[r2SCAN+rVV10] single Co adatom on Cu(100) with 0.25 ML Si substituted into the top layer (remark: not checked against measurements; the adatom is metastable, as it's lower once it enters or rearranges the surface; the added element's arrangement is assumed): activation energy for adatom hopping along the easiest direction = 0.947 eV, exchange diffusion barrier with a surface atom = 0.310 eV